{"formula": "ordered K1.5Na0.5N2Cl", "sg": "Cm", "xc": "PBEsol", "bulk modulus K [GPa]": 20}